Simulation summary

Ti3MoSi8 (Imm2), neutral Mo antisite on the Ti site (site 2 of 2), 36-atom cell, from the pure elements by PET-OMat-S (machine-learned potential) → defect formation energy 1.20 eV
SnGe9 (Cm), neutral Ge monovacancy (site 3 of 9), 30-atom cell, Sn-rich by r2SCAN (remark: doubtful: it includes the strain energy of another functional's geometry) → defect formation energy 1.30 eV
TaMo7N8 (P3m1), neutral Mo monovacancy (site 3 of 3), 32-atom cell, from the pure elements by PBE → defect formation energy 0.84 eV
β1-Cu3Al (Fm-3m), neutral Cu monovacancy (next to 4 Al and 4 Cu), 32-atom cell, Al-rich by PBE → defect formation energy 0.42 eV
Pt3TeSe5 (P3m1), neutral Se monovacancy (site 5 of 5), 36-atom cell, from the pure elements by PET-MAD-S 1.6 (machine-learned potential) (remark: doubtful: it includes the strain energy of another functional's geometry) → defect formation energy 2.00 eV
HfMoN2 (P-6m2), neutral Mo vacancy, 36-atom cell, from the pure elements by PBEsol → defect formation energy -0.45 eV
OsSe2 (Pa-3), neutral Os-on-Se antisite, 24-atom cell, Os-rich by PET-OMAD-S (machine-learned potential) → defect formation energy 2.96 eV
α-GeTe (R3m), neutral Ge monovacancy, under -1.5% of biaxial strain in the (0001) plane, 32-atom cell, Ge-rich by PET-OMAD-S (machine-learned potential) → defect formation energy 0.40 eV
Al3BP4 (Cm), neutral B monovacancy, 32-atom cell, from the pure elements by PBE (remark: doubtful: the cell, or its vacuum, may be too small for this result) → defect formation energy 1.49 eV
RbKSn2O3 (R-3m), neutral Rb monovacancy, under +1% of biaxial strain in the (0001) plane (on the ordered crystal's own axes), 28-atom cell, from the pure elements by PBEsol → defect formation energy 2.62 eV
Bi3Sb3Se4Te5 (P1), neutral Te antisite on the Se site (next to 1 Bi and 2 Sb), 30-atom cell, from the pure elements by PBE+D3(BJ) → defect formation energy 0.20 eV
C3Si3N8 (Pm), neutral Si antisite on the C site (site 1 of 3), 42-atom cell, from the pure elements by MACE-MPA-0 (machine-learned potential) → defect formation energy -3.61 eV
In4Al2PSb5 (P3m1), neutral P antisite on the In site (site 3 of 4), 36-atom cell, from the pure elements by PBE+D3(BJ) (remark: doubtful: it includes the strain energy of another functional's geometry) → defect formation energy 1.39 eV
GeSi5N8 (Pm), neutral Ge self-interstitial, 28-atom cell, from the pure elements by r2SCAN (remark: doubtful: it includes the strain energy of another functional's geometry) → defect formation energy 6.07 eV
LaYH6O6 (P-6), neutral interstitial Li, 28-atom cell, from the pure elements by rVV10 (remark: doubtful: it includes the strain energy of another functional's geometry) → defect formation energy 0.63 eV
6H-ZnS, neutral Zn self-interstitial, 36-atom cell, Zn-rich by PBE+D3 (remark: doubtful: it includes the strain energy of another functional's geometry) → defect formation energy 2.86 eV